Calculated properties

With r2SCAN + spin-orbit coupling, we obtain for Os2Ge3 [Pbcn] a VB spin splitting of 0.00 meV, a linear-in-k valence-band spin-splitting parameter of 0.00 eV Å, a spin splitting of the conduction band of 0.00 meV and a linear spin-splitting coefficient of the conduction band of 0.00 eV Å.

Calculations on C13H13BrN2O2 [P2_1] with r2SCAN + spin-orbit coupling yield a VB spin splitting of 0.00 meV and a spin splitting of the conduction band of 4 meV.

Calculations on Cl3Cs [Pnma] with r2SCAN + spin-orbit coupling yield a VB spin splitting of 0.00 meV, a linear-in-k valence-band spin-splitting parameter of 0.00 eV Å, a spin splitting of the conduction band of 0.00 meV and a linear spin-splitting coefficient of the conduction band of 0.00 eV Å.

With r2SCAN + spin-orbit coupling, we obtain for Ca5Nb4O15 [P-3m1] a VB spin splitting of 0.00 meV, a linear-in-k valence-band spin-splitting parameter of 0.00 eV Å, a conduction-band spin-orbit splitting Δ_SO of 0.094 eV, a spin splitting of the conduction band of 0.00 meV and a linear spin-splitting coefficient of the conduction band of 0.00 eV Å.

With r2SCAN + spin-orbit coupling, we obtain for BiInS5Sn2 [Cmc2_1] a VB spin splitting of 22 meV, a spin splitting of the conduction band of 100 meV and a linear spin-splitting coefficient of the conduction band of 1.1 eV Å.

Calculations on La2OTe2 [Ibam] with r2SCAN + spin-orbit coupling yield a VB spin splitting of 0.00 meV, a linear-in-k valence-band spin-splitting parameter of 0.00 eV Å, a spin splitting of the conduction band of 0.00 meV and a linear spin-splitting coefficient of the conduction band of 0.00 eV Å.

With r2SCAN + spin-orbit coupling, we obtain for RbSSbSe [P-1] a VB spin splitting of 0.00 meV, a linear-in-k valence-band spin-splitting parameter of 0.00 eV Å, a spin splitting of the conduction band of 0.00 meV and a linear spin-splitting coefficient of the conduction band of 0.00 eV Å.

With r2SCAN + spin-orbit coupling, we obtain for C6H5BF2O2 [P2_1/c] a VB spin splitting of 0.00 meV, a linear-in-k valence-band spin-splitting parameter of 0.00 eV Å, a spin splitting of the conduction band of 0.00 meV and a linear spin-splitting coefficient of the conduction band of 0.00 eV Å.